DFT results

| Formula | Symmetry | Method | Total magnetic moment per atom [Bohr magnetons per atom] |
|---|---|---|---|
| orthorhombic La5Ge5Si2 | Cmcm | r²SCAN | 0.0 |
| orthorhombic MgZn2Se3 | Cmc2_1 | r2SCAN+rVV10 | 0.0 |